LDA gives In2AlAs2Sb [Imm2, No. 44] (-1.2% uniaxial strain along [001]) an energy relative to the unstrained cell of 0.703 meV/atom and a uniaxial stress, positive in tension of -0.604 GPa. GFN1-xTB (tight binding) predicts that a 2D sheet of tungsten disulphide (+0.8% biaxial strain in its plane) has an energy relative to the unstrained cell of 1.628 meV/atom and a mean in-plane stress, positive in tension of 1.080 N/m. PBEsol predicts that a sheet of CdCl2 (+1% uniaxial strain in its plane, at right angles to a shortest lattice vector) has an energy relative to the unstrained cell of 0.179 meV/atom and a uniaxial stress, positive in tension of 0.271 N/m. PET-MAD-S 1.6 (machine-learned potential) gives GaAlAsSb [P3m1, No. 156] (+3.6% uniaxial strain along [1-100], other dimensions held) an energy relative to the unstrained cell of 10.24 meV/atom and a uniaxial stress, positive in tension of 3.403 GPa. SevenNet-0 (machine-learned potential) predicts that PbSiGe2 [P-4m2, No. 115] (-3% uniaxial strain along [110]) (remark: doubtful: it relaxed to a cell whose proportions differ from the given one's by over 8%) has an energy relative to the unstrained cell of 1.687 meV/atom and a uniaxial stress, positive in tension of -0.653 GPa. rev-vdW-DF2 predicts that WMoS4 [P-6m2, No. 187] (+0.5% uniaxial strain along [0001]) has an energy relative to the unstrained cell of 0.000 meV/atom and a uniaxial stress, positive in tension of 0.248 GPa. PBE predicts that SnWO5 [Pmc2_1, No. 26] (+1.6% biaxial strain in the (100) plane, other dimensions held) has an energy relative to the unstrained cell of -0.107 meV/atom and a mean in-plane stress, positive in tension of 0.247 GPa. PET-OMat-S (machine-learned potential) gives NbSiC2 [P6_3mc, No. 186] (-2.4% uniaxial strain along [11-20], other dimensions held) an energy relative to the unstrained cell of 7.176 meV/atom and a uniaxial stress, positive in tension of -8.003 GPa. PBEsol predicts that CaMg2Bi2 [P-3m1, No. 164] (-3% uniaxial strain along [11-20]) has an energy relative to the unstrained cell of 5.290 meV/atom and a uniaxial stress, positive in tension of -1.825 GPa. PBE gives Cd2MgZnS2Se2 [Fmm2] (-2.4% uniaxial strain along [010], other dimensions held) an energy relative to the unstrained cell of 4.331 meV/atom and a uniaxial stress, positive in tension of -2.071 GPa. PET-OMAD-S (machine-learned potential) gives GaAl3N4 [Cm, No. 8] (-1.5% biaxial strain in the (001) plane) an energy relative to the unstrained cell of 5.607 meV/atom and a mean in-plane stress, positive in tension of -5.736 GPa. PET-MAD-S 1.6 (machine-learned potential) predicts that BaSrNiAsO6 [F-43m, No. 216] (+3% uniaxial strain along [001]) has an energy relative to the unstrained cell of 1.358 meV/atom and a uniaxial stress, positive in tension of 0.792 GPa. PET-OMAD-S (machine-learned potential) gives PdAu [R-3m] (+1% biaxial strain in the (0001) plane, other dimensions held) an energy relative to the unstrained cell of 3.713 meV/atom and a mean in-plane stress, positive in tension of 3.680 GPa. PBE gives hafnium zirconate [P2_1/m, No. 11] (+4.5% shear strain between [100] and [010]) an energy relative to the unstrained cell of 3.972 meV/atom and a shear stress of 2.432 GPa. PET-MAD-S 1.6 (machine-learned potential) gives Pd6Ge2Si [P-6, No. 174] (-1.2% biaxial strain in the (0001) plane) an energy relative to the unstrained cell of 1.239 meV/atom and a mean in-plane stress, positive in tension of -1.161 GPa. PBEsol predicts that elemental gallium-I (-2.4% uniaxial strain along [010], other dimensions held) (remark: doubtful) has an energy relative to the unstrained cell of 4.611 meV/atom.